Simulation summary

formula & space group & functional & bulk modulus B$_{0}$ [GPa] & experiment \\
\hline
tetragonal Bi$_{2}$OSr$_{4}$ & I4mm & r2SCAN+rVV10 & 39 & - \\
orthorhombic OsTm$_{3}$ & Pnma & r2SCAN & 75 & - \\
orthorhombic AgGaTe$_{2}$ & Ibam & r2SCAN+rVV10 & 28 & AgGaTe2 (chalcopyrite, I-42d): bulk modulus 35.7 GPa \\
orthorhombic CaO$_{9}$P$_{2}$V$_{2}$ & Pnma & r2SCAN+U & 100 & - \\
monoclinic AsO$_{2}$Tl & Cc & r2SCAN+rVV10 & 25 & - \\
Ba2Te3 & I41md & r2SCAN & 27 & - \\
rhombohedral C$_{3}$Cr$_{2}$Nb$_{2}$ & R-3m & r2SCAN & 185 & - \\
α-BaO$_{8}$P$_{2}$Sn & - & r2SCAN & 68 & - \\